{"compound": "Ga₃RhIr₂Zr₃", "space_group": "P-62m", "method": "HSE06", "calculated band gap [eV]": 0.00}
{"compound": "MoN", "space_group": "P3m1", "system": "substitutional Ge on the Mo site (Ge_Mo), site fraction 1/18", "method": "r2SCAN+SOC", "DOS within ~0.4 eV of EF [states/eV per atom]": 0.505}
{"compound": "Ir₃Nb", "space_group": "Pm-3m", "system": "substitutional Al on the Nb site (Al_Nb), site fraction 1/8", "method": "OFR2", "DOS within ~0.4 eV of EF [states/eV per atom]": 0.487}
{"compound": "NiRuSc₂", "space_group": "Fm-3m", "system": "(110)-oriented surface, 6.7 Å thick film", "method": "HSE06", "work function φ [eV]": 4.02}
{"compound": "AlLiSe₂", "space_group": "Pna2₁", "system": "(010)-oriented surface, 8.3 Å thick film", "method": "revTPSS", "IP [eV]": 6.30}
{"compound": "PbCs₂SbH", "space_group": "P2₁/m", "system": "(010)-oriented surface, 9.3 Å thick film", "method": "PBEsol+D3(BJ)", "IP [eV]": 2.23}
{"compound": "Zn₂LaAs₂", "system": "(10-11) film, ≈10-Å-thick layer with the outermost Zn substituted by Mg, indices in the ordered crystal's lattice basis", "method": "WC", "work function φ [eV]": 2.54}
{"compound": "BaMoF6", "space_group": "R-3", "method": "r2SCAN", "lattice constant a [Å]": 6.468, "c-axis lattice parameter [Å]": 15.57}
{"compound": "ZnSbI", "space_group": "C2/c", "system": "substitutional Ag on the Zn site (Ag_Zn), site fraction 1/10", "method": "LDA", "remark": "doubtful: it includes the strain energy of another functional's geometry", "substitution energy [eV]": 0.64}
{"compound": "Ti2PdN", "space_group": "R-3m", "system": "neutral Pd vacancy, 28-atom cell, from the pure elements", "method": "rev-vdW-DF2", "remark": "doubtful: it includes the strain energy of another functional's geometry", "formation enthalpy [eV]": 2.86}
{"compound": "Sr2MgRhO6", "space_group": "R-3", "method": "PBEsol+DMFT", "remark": "not the ground state", "max. long-lived d moment (PM state) [μB]": 1.562, "largest instantaneous d-electron local moment [μB]": 2.087}
{"compound": "RhCaGeSi₂", "space_group": "I4mm", "system": "(100)-oriented surface, 4.2 Å thick film", "method": "r2SCAN", "remark": "doubtful", "DOS within ~0.2 eV of EF [states/eV per atom]": 0.493}
{"compound": "TiMoSi4", "space_group": "C2/m", "system": "(001) surface, 7.1 Å film", "method": "r2SCAN", "average nearest-neighbor distance [Å]": 2.449, "film thickness (nucleus to nucleus) [Å]": 5.570, "minimum nearest-neighbour distance [Å]": 2.391}
{"compound": "SnGe₅", "space_group": "P6₃mc", "method": "r2SCAN", "lattice constant a [Å]": 4.115, "c-axis lattice parameter [Å]": 20.35}
{"compound": "InTiHfN", "space_group": "P-3m1", "system": "(10-10)-oriented surface, 8.2 Å thick film", "method": "HSE06", "calculated band gap [eV]": 0.00}
{"compound": "Rh₆VTi₅", "space_group": "Immm", "system": "(001)-oriented surface, 18.1 Å thick film", "method": "HSE06", "remark": "doubtful: it includes the strain energy of another functional's geometry", "surface energy [J/m2]": 2.33}